When Co₂FeNi (P4/mmm, no. 123) (on the lattice of WCo2Ni) is calculated with PBEsol+DMFT, the largest lasting magnetic moment of any d shell in the paramagnetic regime is 2.287 μ_B and the maximum short-time (τ = 0) d-shell moment is 2.617 μ_B.

We ran PET-MAD-S 1.6 (machine-learned potential) on Hf5TeS3 (Cm) and found that its shear modulus (VRH average) is 49.75 GPa, its Hill-averaged Young's modulus is 126.7 GPa, its νH is 0.274, its speed of sound (longitudinal, polycrystalline) is 3.989 km s⁻¹, its polycrystalline shear wave velocity is 2.226 km s⁻¹ and its Debye temperature ΘD from the average sound velocity is 269.5 K.